{"compound": "Rh2PdSn2", "space_group": "P4/mbm", "method": "r2SCAN meta-GGA", "plasma frequency [eV]": 4.27, "rms Fermi velocity [×10⁵ m/s]": 5.68, "resistivity times mean free path [×10⁻¹⁶ Ω m²]": 16.3, "lowest plasma frequency [eV]": 3.87, "highest plasma frequency [eV]": 4.96, "resistivity times mean free path along best axis [×10⁻¹⁶ Ω m²]": 12.2}